DFT results

compound & case & theory & remark & result \\
\hline
reaction [Ge(OH)$_4$] + H$_4$SiO$_4$ ⇌ [Ge(H$_3$SiO$_4$)(OH)$_3$] + H$_2$O in aqueous solution & ligand, in any protonation state: silicate & DLPNO-CCSD(T)/CBS//B3LYP-D4 plus ωB97M-V/SMD solvation with no outer waters & not checked against measurements, and ωB97M-V/SMD's mean absolute error on binding constants is 8.1 log units & log10(K$_{eq}$) at T = 25 °C -0.6 \\
ligand exchange [Ge(C$_2$H$_4$NO$_2$)(OH)$_3$(H$_2$O)] + C$_2$H$_5$NO$_2$ → [Ge(C$_2$H$_4$NO$_2$)$_2$(OH)$_2$] + 2 H$_2$O in water & ligand, in any protonation state: glycinate & LC-ωPBE-D3(BJ)/SMD//B3LYP-D4 with no outer waters & not checked against measurements, and ωB97M-V/SMD's mean absolute error on binding constants is 8.1 log units & log10(K$_{eq}$) at T = 25 °C 9.1 \\
reaction [MoO$_2$F(OH)(H$_2$O)$_2$] + HF ⇌ [MoO$_2$F$_2$(H$_2$O)$_2$] + H$_2$O in aqueous solution & - & ωB97M-V/SMD//B3LYP-D4 with no outer waters & not checked against measurements, and ωB97M-V/SMD's mean absolute error on binding constants is 8.1 log units & log10(K$_{eq}$) at T = 25 °C 5.6; standard reaction Gibbs energy at 25 °C -32.0 kJ/mol \\
ligand exchange [WO(O$_2$)(OH)$_2$(H$_2$O)$_2$] + H$_2$O$_2$ → [WO(O$_2$)$_2$(H$_2$O)$_2$] + 2 H$_2$O in water & ligand, in any protonation state: peroxide & ωB97M-V/SMD//B3LYP-D4 with 12 explicit outer waters & not checked against measurements, and ωB97M-V/SMD's mean absolute error on binding constants is 1.8 log units & log10(K$_{eq}$) at T = 25 °C 2.9; standard reaction Gibbs energy at 25 °C -16.6 kJ/mol \\
aqueous equilibrium [VO2(H2O)4]⁺ + Cl⁻ + H⁺ ⇌ [VOCl(OH)(H2O)3]⁺ + H2O & - & DLPNO-CCSD(T)/CBS//B3LYP-D4 plus ωB97M-V/SMD solvation with no outer waters and a literature proton hydration energy & not checked against measurements, and ωB97M-V/SMD's mean absolute error on binding constants is 8.1 log units & log10(K$_{eq}$) at T = 25 °C -0.6 \\
the aqueous equilibrium [AsO2(OH)2]⁻ + C2H2O4 ⇌ [As(C2O4)(OH)4]⁻ & ligand, in any protonation state: oxalate & ωB97M-V/SMD//B3LYP-D4 with 12 explicit outer waters plus a DLPNO-CCSD(T) correction found without them & not checked against measurements, and ωB97M-V/SMD's mean absolute error on binding constants is 1.8 log units & log10(K$_{eq}$) at T = 25 °C -5.2 \\
ligand exchange [WO$_2$(OH)$_2$(H$_2$O)$_2$] + C$_2$H$_6$O$_2$ → [WO$_2$(C$_2$H$_5$O$_2$)(OH)(H$_2$O)] + 2 H$_2$O in water & ligand, in any protonation state: ethylene glycol & ωB97M-V/SMD//B3LYP-D4 with 12 explicit outer waters & not checked against measurements, and ωB97M-V/SMD's mean absolute error on binding constants is 1.8 log units & log10(K$_{eq}$) at T = 25 °C 5.3; standard reaction Gibbs energy at 25 °C -30.0 kJ/mol \\
the aqueous equilibrium [VOF2(OH)(H2O)2] + HF ⇌ [VOF3(H2O)2] + H2O & - & ωB97M-V/SMD//B3LYP-D4 with 12 explicit outer waters plus a DLPNO-CCSD(T) correction found without them & not checked against measurements, and ωB97M-V/SMD's mean absolute error on binding constants is 1.8 log units; a species may have a lower form & log10(K$_{eq}$) at T = 25 °C 1.2 \\
the aqueous equilibrium [Si(OH)4] + C2H4O3 ⇌ [Si(C2H2O3)(OH)2(H2O)] + H2O & ligand, in any protonation state: glycolate & r2SCAN-D4/SMD//B3LYP-D4 with no outer waters & not checked against measurements, and ωB97M-V/SMD's mean absolute error on binding constants is 8.1 log units & log10(K$_{eq}$) at T = 25 °C -4.7 \\
the aqueous equilibrium [VO2(OH)2]⁻ + H3PO4 ⇌ [VO2(H2PO4)(OH)]⁻ + H2O & ligand, in any protonation state: phosphate & ωB97M-V/SMD//B3LYP-D4 with 12 explicit outer waters & not checked against measurements, and ωB97M-V/SMD's mean absolute error on binding constants is 1.8 log units & log10(K$_{eq}$) at T = 25 °C 3.5; standard reaction Gibbs energy at 25 °C -19.7 kJ/mol \\
[SiO$_2$(OH)$_2$]²⁻(aq) + C$_3$H$_4$O$_4$(aq) ⇌ [Si(C$_3$H$_2$O$_4$)(OH)$_4$]²⁻(aq) & ligand, in any protonation state: malonate & DLPNO-CCSD(T)/CBS//B3LYP-D4 plus ωB97M-V/SMD solvation with no outer waters & not checked against measurements, and ωB97M-V/SMD's mean absolute error on binding constants is 8.1 log units & log10(K$_{eq}$) at T = 25 °C 20.0 \\
ligand exchange [Ti(OH)$_4$(H$_2$O)$_2$] + C$_5$H$_9$NO$_4$ → [Ti(C$_5$H$_7$NO$_4$)(OH)$_2$(H$_2$O)] + 3 H$_2$O in water & ligand, in any protonation state: L-glutamate & ωB97M-V/C-PCM//B3LYP-D4 with no outer waters & not checked against measurements, and ωB97M-V/SMD's mean absolute error on binding constants is 8.1 log units & log10(K$_{eq}$) at T = 25 °C 10.8 \\
ligand exchange [Ti(OH)$_4$(H$_2$O)$_2$] + C$_3$H$_6$O$_3$ → [Ti(C$_3$H$_4$O$_3$)(OH)$_2$(H$_2$O)$_2$] + 2 H$_2$O in water & ligand, in any protonation state: L-lactate & r2SCAN-D4/SMD//B3LYP-D4 with no outer waters & not checked against measurements, and ωB97M-V/SMD's mean absolute error on binding constants is 8.1 log units & log10(K$_{eq}$) at T = 25 °C 9.2 \\
the aqueous equilibrium [SbCl2(OH)(H2O)] + Cl⁻ + H⁺ ⇌ [SbCl3(H2O)] + H2O & - & r2SCAN-D4/SMD//B3LYP-D4 with no outer waters and a literature proton hydration energy & not checked against measurements, and ωB97M-V/SMD's mean absolute error on binding constants is 8.1 log units & log10(K$_{eq}$) at T = 25 °C 6.3 \\
aqueous ligand substitution [Ge(OH)$_5$]⁻ + C$_2$H$_4$O$_2$ → [Ge(C$_2$H$_3$O$_2$)(OH)$_4$]⁻ + H$_2$O & ligand, in any protonation state: acetate & ωB97M-V/SMD//B3LYP-D4 with 12 explicit outer waters plus a DLPNO-CCSD(T) correction found without them & not checked against measurements, and ωB97M-V/SMD's mean absolute error on binding constants is 1.8 log units & log10(K$_{eq}$) at T = 25 °C 4.8 \\
the aqueous equilibrium [B(OH)3] + HF ⇌ [BF(OH)2(H2O)] & - & PBE0-D3(BJ)/SMD//B3LYP-D4 with 12 explicit outer waters & not checked against measurements, and ωB97M-V/SMD's mean absolute error on binding constants is 1.8 log units & log10(K$_{eq}$) at T = 25 °C 0.9 \\
aqueous equilibrium [VO(OH)3] + H3PO4 + H2O ⇌ [VO2(H2PO4)(H2O)3] & ligand, in any protonation state: phosphate & ωB97M-V/C-PCM//B3LYP-D4 with no outer waters & not checked against measurements, and ωB97M-V/SMD's mean absolute error on binding constants is 8.1 log units & log10(K$_{eq}$) at T = 25 °C -4.3 \\
aqueous ligand substitution [Sb(OH)$_4$]⁻ + H$_4$SiO$_4$ → [Sb(H$_2$SiO$_4$)(OH)$_2$(H$_2$O)]⁻ + H$_2$O & ligand, in any protonation state: silicate & ωB97M-V/SMD//B3LYP-D4 with 12 explicit outer waters & not checked against measurements, and ωB97M-V/SMD's mean absolute error on binding constants is 1.8 log units & log10(K$_{eq}$) at T = 25 °C 4.1; standard reaction Gibbs energy at 25 °C -23.2 kJ/mol \\
the aqueous equilibrium [VOF2(H2O)3]⁺ + HF ⇌ [VOF2(HF)(H2O)2]⁺ + H2O & - & ωB97M-V/SMD//B3LYP-D4 with no outer waters & not checked against measurements, and ωB97M-V/SMD's mean absolute error on binding constants is 8.1 log units & log10(K$_{eq}$) at T = 25 °C -4.2; standard reaction Gibbs energy at 25 °C 24.2 kJ/mol \\
the aqueous equilibrium [WO2F3(H2O)]⁻ + HF ⇌ [WOF4(OH)]⁻ + H2O & - & LC-ωPBE-D3(BJ)/SMD//B3LYP-D4 with no outer waters & not checked against measurements, and ωB97M-V/SMD's mean absolute error on binding constants is 8.1 log units & log10(K$_{eq}$) at T = 25 °C 3.7 \\